Calculations on LuAlBr4Cl2 in C2 with optB88-vdW yield a maximum phonon frequency at Γ (simulation cell) of 329.9 cm⁻¹ and a mixing enthalpy with respect to C2 LuAlCl<sub>6</sub> and C2 LuAlBr<sub>6</sub> of 0.717 meV/atom.
Calculations on Cd6ZnSe7 in R3m with DFT (r2SCAN) yield a calculated band gap E<sub>g</sub> of 1.06 eV.
Calculations on Co<sub>2</sub>NiAl<sub>2</sub> in R3m, rhombohedral with DFT (r2SCAN) yield a calculated band gap E<sub>g</sub> of 0.00 eV.
Calculations on Sc<sub>3</sub>Au<sub>2</sub>Zn in P4/mmm, tetragonal with DFT (PBEsol) yield a lowest optical phonon frequency at Γ (imaginary shown as negative) of 55.83 cm⁻¹.
Calculations on SnGe4 in Imma with PET-OMat-S (machine-learned potential) yield a ΔE<sub>f</sub> of 0.04 eV/atom.
Calculations on Y<sub>3</sub>TaS<sub>7</sub> in Cmcm, orthorhombic with rVV10 (remark: doubtful: it includes the strain energy of another functional's geometry) yield a ΔE<sub>f</sub> of -1.79 eV/atom.
Calculations on rhombohedral antimony in R-3m, rhombohedral (biaxial ε<sub>∥</sub> = -1.5%, (10-10) plane) with hybrid DFT (HSE06) yield a lowest optical phonon frequency at Γ (imaginary shown as negative) of 116.3 cm⁻¹.
Calculations on LiCuInAlS<sub>4</sub> in I-4, tetragonal with DFT (PBEsol) yield a Debye temperature derived from elastic moduli of 320.8 K.
Calculations on Ag<sub>2</sub>Bi<sub>2</sub>S<sub>3</sub>Se in C2, monoclinic with DFT (r2SCAN) yield an average nearest-neighbor distance at the 4-coordinate Bi site of 2.785 angstrom.
Calculations on Y<sub>2</sub>Pt<sub>3</sub>CuAl<sub>2</sub> in P3m1, trigonal with N12-SX yield a density of electronic states g(E) within roughly 0.2 eV on either side of the Fermi level of 0.443 states/eV per atom.
Calculations on Ti2Sn3S7Se3 in P3m1 (+1.5% uniaxial strain along [11-20], other dimensions held) with r2SCAN+D3(BJ) yield a lowest optical phonon frequency at Γ (imaginary shown as negative) of 14.61 cm⁻¹.
With SCAN+rVV10, we obtain for tetragonal yttrium disilicide a density of electronic states g(E) within roughly 0.2 eV on either side of the Fermi level of 0.363 states/eV per atom.